First-principles data

FeIr5 [Cm], (010) surface, 8.1 Å film
functional: PBEsol
work function φ: 5.0 eV

LaPdZn2Si [Imm2]
functional: HSE06
calculated electronic band gap: 0.0 eV

Mn2CoNi3Au2N [Fmm2]
functional: SevenNet-l3i5 (machine-learned potential)
remark: doubtful: it relaxed to a cell whose proportions differ from the given one's by over 8%
ΔH_f: 0.0 eV per atom

Nb10Si7 [P-31m], As at the Si position (As_Si) (6-fold site), substituted fraction x = 1/14
functional: r2SCAN+SOC
ΔE_sub: -0.1 eV

Zr4AuIn3 [P4/mmm], Ta at the Zr position (Ta_Zr) (next to 8 In and 4 Zr), substituted fraction x = 1/16
functional: MS-PBEl
remark: doubtful: it includes the strain energy of another functional's geometry
ΔE_sub: 1.5 eV

orthorhombic SiP2 [Pnma], nanosheet, 1 monolayer
functional: HSE06+D3(BJ)
effective mass of electrons: 0.25 mₑ

CoFe [P-6m2], Ti at the Fe position (Ti_Fe), substituted fraction x = 1/18
functional: r2SCAN+rVV10
remark: doubtful
DOS near E_F (about ±0.4 eV): 1.002 states/eV per atom
spin polarisation of the electronic states near the Fermi level: -71.67 %
total magnetization of the cell: 76.88 μ_B
max. atomic spin moment m_s: 2.802 μ_B

Mg4NiAu2 [R-3m]
functional: TASK
DOS near E_F (about ±0.4 eV): 0.322 states/eV per atom

SrMgPdGe2 [I-4m2], (100)-oriented surface, slab thickness = 6.4 Å
functional: HSE12s
remark: doubtful
DOS near E_F (about ±0.2 eV): 0.410 states/eV per atom

Ni2B [Fm-3m], (110)-oriented surface, slab thickness = 8.5 Å
functional: r2SCAN+rVV10
E_surf: 2.6 J/m²

Ti6Ga2As [P-62m], Li at the Ga position (Li_Ga), doped with 25% lithium
functional: HSE06
DOS near E_F (about ±0.4 eV): 0.597 states/eV per atom

Au3InSbBi [P2_1/m], (001)-oriented surface, slab thickness = 8.8 Å
functional: r²SCAN
remark: doubtful: it includes the strain energy of another functional's geometry
E_surf: 0.4 J/m²

MgAg2GeS4 [I-4]
functional: PBEsol
ΔH_f: -0.6 eV per atom

Mo3VSe8 [P-6m2], Ga at the Mo position (Ga_Mo) (site 2 of 2), substituted fraction x = 1/9
functional: LDA
DOS near E_F (about ±0.4 eV): 0.387 states/eV per atom
spin polarisation of the electronic states near the Fermi level: -5.56 %
total magnetization of the cell: 2.485 μ_B
max. atomic spin moment m_s: 1.016 μ_B

Ba2Ti5O9 [P4/mmm], Sr at the Ba position (Sr_Ba), substituted fraction x = 1/4
functional: r2SCAN+SOC
DOS near E_F (about ±0.4 eV): 0.332 states/eV per atom

Mg4Rh5Ge [P4/mmm], (110) surface, 6.5 Å film
functional: r²SCAN
DOS near E_F (about ±0.2 eV): 0.740 states/eV per atom

La2Pd3TiGe4 [C222], Cd at the Pd position (Cd_Pd) (5-fold site), substituted fraction x = 1/9
functional: optB88-vdW
remark: doubtful: it includes the strain energy of another functional's geometry
ΔE_sub: 1.3 eV

WFe2Al [P4/mmm]
functional: PBEsol+SOC
DOS near E_F (about ±0.4 eV): 0.895 states/eV per atom

Na2ZrCl6 [R-3]
functional: rVV10
directional harmonic mean hole mass ⟨1/m_h*⟩⁻¹: 1.094 mₑ
polycrystalline shear modulus in the Voigt-Reuss-Hill approximation: 8.85 GPa
isotropic Young's modulus in the Voigt–Reuss–Hill (VRH) scheme: 22.43 GPa
c11: 36.41 GPa
c12: 13.02 GPa

GaAl5PAs5 [Pmm2], neutral As-site vacancy (V_As) (site 3 of 5), 24-atom supercell, referenced to the pure elements
functional: LDA
remark: doubtful: it includes the strain energy of another functional's geometry
formation enthalpy: 3.8 eV

B2 PdIn, Ru at the Pd position (Ru_Pd), substituted fraction x = 1/16
functional: PBEsol
DOS near E_F (about ±0.4 eV): 0.348 states/eV per atom

Cs2SiH6 [Fm-3m], neutral H self-interstitial (H_i), 36-atom supercell, referenced to the pure elements
functional: HSE06
remark: doubtful: it includes the strain energy of another functional's geometry
formation enthalpy: 1.3 eV

AgCu5P [P4/mmm], Te at the P position (Te_P), substituted fraction x = 1/4
functional: HSE12s
DOS near E_F (about ±0.4 eV): 0.173 states/eV per atom

Ru4Cu3O12 [Im-3], P at the O position (P_O), substituted fraction x = 1/24
functional: HISS+SOC
DOS near E_F (about ±0.4 eV): 0.122 states/eV per atom

Cs2MgPb [Cmcm], neutral Pb on the Mg site (Pb_Mg), supercell of 32 atoms
functional: HSE06
mean radial shift ⟨Δr⟩ of the defect's first neighbours (negative if inward): 0.069 Å
maximum change in position of a host atom: 0.178 Å

MgZn2Te3 [I-4m2], (100) surface, 6.5 Å film
functional: MS0
calculated electronic band gap: 2.1 eV

PdPS [Pbcn], nanosheet, 2-layer
functional: HISS
VBM depth below vacuum: 6.7 eV

Ag2V3S6Se [P-62m], (10-10)-oriented surface, slab thickness = 9.4 Å
functional: PBEsol
work function φ: 4.7 eV

CsKPdH2 [I4mm], (110)-oriented surface, slab thickness = 6.0 Å
functional: MACE-MPA-0 (machine-learned potential)
E_surf: 0.2 J/m²

Mg3Zn3S4Se2 [Cm], neutral Mg-on-Se antisite (next to 1 Mg and 3 Zn), 36-atom cell, from the pure elements
functional: r2SCAN+rVV10
formation enthalpy: 4.6 eV

Ni4Zn [R-3m]
functional: PBEsol
a-axis lattice constant: 2.496 Å
lattice constant c: 30.09 Å

SnPt2S4Se2 [P3m1]
functional: r2SCAN+rVV10
calculated max. energy gap near E_F: 0.847 eV
calculated E_LUMO − E_HOMO: 0.847 eV